Simulation summary

formula	functional	remark	AF thermal conductivity at room temperature [W/(m K)]	thermal diffusivity κ/(ρc) at room temperature [mm²/s]
amorphous Zn48Ge30Ga22 oxide	r2SCAN+rVV10	a learned potential made the glass; this method failed its lab check; its conductivities tend to be low	0.720	0.289